Computed values

Q: What does r²SCAN+SOC give for orthorhombic Sc3Hf2ZrRu3Ir3 (Imm2)?
A: The density of electronic states g(E) within roughly 0.4 eV on either side of the Fermi level is 0.282 states/eV per atom.

Q: What does WC give for monoclinic Mn2Co2PtNi3 (C2/m) (remark: not the ground state)?
A: The density of electronic states g(E) within roughly 0.4 eV on either side of the Fermi level is 1.313 states/eV per atom and the largest atomic spin magnetic moment is 3.018 μ_B.

Task: estimate the PBEsol result for orthorhombic Sn2BiPSe5 (Cmc2_1).
Answer: density of electronic states g(E) within roughly 0.4 eV on either side of the Fermi level 0.227 states/eV per atom

Task: estimate the r²SCAN+rVV10 result for tetragonal Ti8Ru3Cu5 (P4mm).
Answer: density of electronic states g(E) within roughly 0.4 eV on either side of the Fermi level 0.966 states/eV per atom

Q: What does HSE06+D3(BJ) give for monoclinic Lu2Br5 (P2_1/m) (remark: doubtful: the average over energy may be far from the value at the Fermi level itself, and can even change the other way)?
A: The density of electronic states g(E) within roughly 0.4 eV on either side of the Fermi level is 0.343 states/eV per atom.

Q: What does r2SCAN give for monoclinic Ni4AgPdSn8 (C2/m) ((001) biaxial strain, ε = -2%)?
A: The density of electronic states g(E) within roughly 0.4 eV on either side of the Fermi level is 0.324 states/eV per atom, the strain-induced change in total energy is 8.857 meV atom⁻¹ and the ⟨σ∥⟩ (tension positive) is -3.655 GPa.

Task: estimate the r2SCAN result for monoclinic Y3ScGa2Se6 (Cm) ((100) biaxial strain, ε = -0.8%).
Answer: density of electronic states g(E) within roughly 0.4 eV on either side of the Fermi level 0.467 states/eV per atom, strain-induced change in total energy 1.010 meV atom⁻¹ and ⟨σ∥⟩ (tension positive) -0.824 GPa

Task: estimate the HSE06 result for monoclinic ordered NbTe1.25S0.75 (Cm).
Answer: density of electronic states g(E) within roughly 0.4 eV on either side of the Fermi level 0.498 states/eV per atom

Q: What does r2SCAN give for triclinic Ti2Mo8AlNi (P-1)?
A: The density of electronic states g(E) within roughly 0.4 eV on either side of the Fermi level is 0.919 states/eV per atom.

Q: What does PBEsol give for monoclinic Fe2Co2Cu5Au3 (Cm) (in the unit cell of Fe2Co2Ni5Au3)?
A: The density of electronic states g(E) within roughly 0.4 eV on either side of the Fermi level is 0.672 states/eV per atom, the spin polarization around the Fermi energy is -54.71 % and the largest atomic spin magnetic moment is 2.743 μ_B.

Task: estimate the PBEsol result for Ag4InGa (Cmcm) (-1.5% biaxial strain in the (100) plane, other dimensions held).
Answer: density of electronic states g(E) within roughly 0.4 eV on either side of the Fermi level 0.227 states/eV per atom, strain-induced change in total energy 5.856 meV atom⁻¹ and ⟨σ∥⟩ (tension positive) -3.785 GPa

Q: What does r2SCAN give for orthorhombic MnFe3 (Pmma)?
A: The density of electronic states g(E) within roughly 0.4 eV on either side of the Fermi level is 0.721 states/eV per atom, the spin polarization around the Fermi energy is 18.15 % and the largest atomic spin magnetic moment is 2.708 μ_B.